CrTiVN3 (space group P-3m1)
functional: DFT-LDA
density of states within about 0.4 eV of the Fermi level: 0.926 states/eV per atom
largest spin moment on one atom: 0.000 μB

CoAg (space group P63/mmc), no spin
functional: GGA-PBE
remark: doubtful
density of states within about 0.4 eV of the Fermi level: 2.035 states/eV per atom